| crystal | symmetry | system | theory | result |
|---|---|---|---|---|
| 1T-SnSe2 | P-3m1 | - | PBE+D3(BJ) | harmonic mean of the directional hole effective masses 0.507 m0 |
| Li$_4$As$_3$PSe$_8$ | Cm, No. 8 | - | DFT (PBEsol) | enthalpy of mixing ΔH$_{mix}$ from the C2/m end members LiAsSe$_2$ and LiPSe$_2$ 0.751 meV per atom |
| NiCuAl$_3$ | P-3m1, No. 164 | - | DFT (PBEsol) | D(E) averaged from about 0.4 eV below to about 0.4 eV above E$_F$ 0.200 states/eV per atom |
| Sc$_2$AlN$_3$(001) | Cmcm, No. 63 | 8.7 Å thin film | LAK | valence band maximum below the vacuum level 3.76 eV |